* inward diffusion of F at the Al-terminated γ-TiAl(110) surface, indices of the four-atom cell, the most weakly bound atom of an adsorbed layer of 10.2 F atoms/nm² (7 per cell), with the others left on the surface, from its most stable site up to 2.15 Å deep to that 2.15 to 5 Å deep: BEEF-vdW on rescaled rev-vdW-DF2 geometries (remark: not checked against measurements; metastable, as a structure with another adatom moved lies lower; a whole plane shifted sideways, so it may depend on the slab's size; not the effective barrier, as the route passes a lower minimum that would trap the atom) transition-state energy relative to the initial state, excluding zero-point energy 0.41 eV
* 4H-silicon carbide, N–As defect pair (N$_{C}$–As$_{Si}$), in its lowest form at each charge: HSE (remark: the pair may not be bound; a charge isn't stable at this strain; not checked against measurements) ε(+2/+1) − E$_{VBM}$ at ΔV/V = -1.5% (hydrostatic) 1.856 eV, (+2/+1) charge transition level above the VBM at -2% biaxial strain in the (001) plane 1.928 eV
* a-GaZnO (Ga:Zn = 1:5), Zn atom (neighbours O at 1.90, 2.01 and 2.17 Å; H at 1.63 Å; nearest metal Zn at 2.62 Å; 1.63 Å from the defect) at an O vacancy holding two H (charge 0; as two H on metals; the missing O was bonded to 1 Ga and 3 Zn; nearest metals Ga at 1.6 Å, Zn at 2.1 Å, Zn at 2.2 Å, Zn at 3.0 Å and Zn at 3.5 Å): r2SCAN ΔSCF (remark: not checked against measurements; a learned potential made the glass; includes a lasting rearrangement of the glass) Zn 2p core-level binding energy shift relative to the Zn average in the defect-free film -0.10 eV
* pseudomorphic Al$_{0.25}$Ga$_{0.75}$As/GaAs(001), As atom (bonded to 1 Al at 2.43 Å and 3 Ga at 2.45 to 2.48 Å; 4.1 Å from the defect's centre; 4.9 Å into the Al0.25Ga0.75As from the interface) at Ga on As's site (charge -1; spin moment 1 μB; 4.9 Å into the Al0.25Ga0.75As from the interface) in a stack: HSE06 ΔSCF (remark: atoms' shifts narrowly missed their lab check; one small model of the interface; the alloy is an ordered stand-in; the mean of any spin-split line; not converged with the cell's size) As 3d core-level shift relative to the same atom in the defect-free structure -0.39 eV
* alpha-alumina [R$\bar{3}$c, No. 167], Mg–Ge defect pair (Mg$_{Al}$–Ge$_{Al}$), charge -1, spin 1/2, about C3 symmetry, nucleus: O with 4 Al at 1.83 to 2.00 Å, 4.22 Å from the atom with the most spin, mean of 3 alike: HSE (remark: this charge is never the stable one) p-orbital spin population in the atom's PAW sphere 0.003 electrons
* hexagonal La2O3 [P-3m1], Si on La's site next to a vacancy of O, charge +3, on the O site with 6 La at 2.73 Å and the O site with 4 La at 2.37 to 2.45 Å, atom: O with 1 Si at 1.66 Å and 3 La at 2.57 to 3.16 Å, 1.7 Å from the defect: HSE06 ΔSCF on r2SCAN geometries (remark: such values missed their lab check) O 1s binding energy shift with respect to the corresponding site in the pristine bulk 1.40 eV, O 1s core-level shift with respect to the site-averaged pristine bulk value 1.53 eV
* silicon-I, Br on a lattice site (Br$_{Si}$), charge +2, 1 unpaired electron, no free-carrier scattering: PBEsol (partly with r2SCAN force constants) + T-matrix and Boltzmann transport (remark: the same calculation in r2SCAN missed its lab check on dopants that give free carriers; leaves out scattering by the defect's spin or reorientation; from a small supercell, whose images affect the defect strongly) κ$_{lat}$(300 K) at a defect concentration of 1×10¹⁷ cm⁻³ 131 W m⁻¹ K⁻¹, lattice thermal conductivity at room temperature for a defect concentration of 1 × 10¹⁸ cm⁻³ 125 W m⁻¹ K⁻¹, lattice thermal conductivity κ$_{l}$ (300 K, 1e19 defects/cm³) 99.9 W m⁻¹ K⁻¹, 300 K lattice thermal conductivity at a defect density of 1E20 cm-3 53.1 W m⁻¹ K⁻¹
* Ge-Ge bond cleavage in Ge(GeH$_{3}$)(OH)$_{2}$-GeH$_{3}$ (a cluster model of germanium) by HF$_{2}$⁻ in aqueous solution, no further explicit waters, etchant at 1 mol/L, associative path: ωB97M-V/SMD//B3LYP-D4 (remark: this method missed its lab check; with so few waters the barrier may be far off; ωB97M-V's barriers for Ge and SiGe are far above those from measured etch rates) overall free-energy barrier ΔG‡ (25 °C, largest climb from the reactants or any earlier minimum) 101.6 kJ mol⁻¹, log10 k (Eyring, per bond, k in s⁻¹, 25 °C, 1 M etchant) -5.0, log_10 of the per-bond second-order Eyring rate constant (M⁻¹ s⁻¹) at 25 °C in the dilute limit -5.0
* IrSi [Pnma], Be migration by the interstitial mechanism, axes b < a < c: r²SCAN net Bader charge of the Be atom in the transition state 1.59 e, Be magnetic moment at the saddle point 0 μB, relaxation volume at the saddle point 11.6 Å^3, shortest Be-Ir interatomic distance at the saddle point 2.03 Å, shortest Be-Si interatomic distance at the saddle point 2.05 Å
* gaseous TiCl(NMe2)2, name: chlorobis(dimethylamido)titanium: binary-encounter-Bethe (BEB) theory on Hartree-Fock orbitals with an ωB97M-V threshold (remark: not checked against measurements) electron-impact ionization rate constant (Maxwellian EEDF, T$_{e}$ = 2 eV) 6.9e-16 m³/s
* bare Pt(111), ordered monolayer of the alkyne C10H18 (R-C≡CH → RCC* + ½ H2, R = octyl), 4.28 molecules per nm², 2 per cell: r2SCAN+rVV10 on rev-vdW-DF2 geometries (remark: not checked against measurements) grafting energy per molecule from the vapour onto the ungrafted surface (favourable when negative) -2.04 eV, substrate workfunction (WF) before SAM deposition 5.84 eV
* anatase TiO$_{2}$(001) following replacement of oxygen by chlorine on the bare surface, 7.0 O/nm² removed and 2 Cl added per O, 1.28 nm² cell: r2SCAN+rVV10 (remark: a rebuilt layer, which a real surface needn't reach; the starting surface has a lower form) average Bader charge, before surface modification, on surface Ti atoms that receive 1 added Cl 2.34 e, average Bader charge on surface Ti atoms with 1 added Cl, after surface modification 2.32 e, ⟨d(Ti–O)⟩ of the intact back bonds before modification for surface Ti bonded to 1 of the added Cl atoms 1.945 Å, mean Ti–O back-bond length after modification, intact back bonds of surface Ti bonded to 1 added Cl 1.913 Å